Computed values

At the LAK on r²SCAN geometries level, an O atom (bonded to 1 Ga and 2 Zn; 2.60 Å from the defect) at interstitial H (charge +1; as a hydroxyl; nearest metals Zn at 2.6 Å, In at 2.7 Å, In at 2.8 Å, Ga at 3.2 Å and Ga at 3.2 Å) in reduced-density amorphous InGaZnO4 (ρ = 5.53 g cm⁻³) (remark: such values missed their lab check; a learned potential made the glass; includes a lasting rearrangement of the glass) shows a quadrupole coupling C_Q of ¹⁷O of 4.32 MHz.
According to r²SCAN, an O atom (bonded to 3 In at 2.10 Å) in amorphous In-Ga-Zn oxide (In:Ga:Zn = 5:1:6) (defect-free, quenched sample 2) (remark: such values missed their lab check; a learned potential made the glass) has a quadrupole coupling C_Q of ¹⁷O of 4.86 MHz and a field-gradient asymmetry η of 0.37.
At the r²SCAN with semicore states level, an O atom (bonded to 2 In and 2 Zn at 1.99 to 2.24 Å) in amorphous In-Zn oxide (In:Zn = 1:2) (defect-free, quenched sample 1) (remark: such values missed their lab check; a learned potential made the glass) shows a quadrupole coupling C_Q of ¹⁷O of -2.81 MHz.
According to HSE06 on r²SCAN geometries, an O atom (bonded to 3 Ga at 1.87 to 1.98 Å) in amorphous gallium-zinc oxide (5:1 Ga:Zn) (defect-free, melt-quenched sample 1) (remark: such values missed their lab check; a learned potential made the glass) has a quadrupole coupling C_Q of ¹⁷O of 3.82 MHz.
According to HSE06 on r²SCAN geometries, an O atom (bonded to 2 In and 2 Zn; 3.12 Å from the defect) at interstitial H (charge +1; as a hydroxyl; nearest metals In at 2.5 Å, In at 2.7 Å, Zn at 2.8 Å, In at 2.9 Å and In at 3.0 Å) in amorphous In-Ga-Zn oxide (In:Ga:Zn = 5:1:3) (remark: such values missed their lab check; a learned potential made the glass; the sign means little, as η is near 1) has a quadrupole coupling C_Q of ¹⁷O of 3.33 MHz.
At the r²SCAN with semicore states level, an O atom (bonded to 1 In, 1 Ga and 1 Zn at 1.80 to 2.14 Å) in a-InGaZnO (In:Ga:Zn = 2:3:1) (defect-free, melt-quenched sample 2) (remark: such values missed their lab check; a learned potential made the glass) shows a quadrupole coupling C_Q of ¹⁷O of 4.82 MHz.
According to HSE06 on r²SCAN geometries, an O atom (bonded to 2 In and 1 Ga; 2.78 Å from the defect) at interstitial H (charge +1; as a hydroxyl; nearest metals In at 2.6 Å, In at 2.6 Å, In at 3.0 Å, In at 3.1 Å and In at 3.2 Å) in amorphous In-Ga-Zn oxide (In:Ga:Zn = 10:1:1) (remark: such values missed their lab check; a learned potential made the glass; includes a lasting rearrangement of the glass) has a quadrupole coupling C_Q of ¹⁷O of 4.90 MHz.
According to HSE06 on r²SCAN geometries, an O atom (bonded to 3 Ga; 3.11 Å from the defect) at interstitial H (charge +1; as a hydroxyl; nearest metals Ga at 2.4 Å, Ga at 2.5 Å, Ga at 2.6 Å, Ga at 2.6 Å and Ga at 2.7 Å) in Ga2O3 in the amorphous state (remark: such values missed their lab check; a learned potential made the glass) has a quadrupole coupling C_Q of ¹⁷O of 7.06 MHz.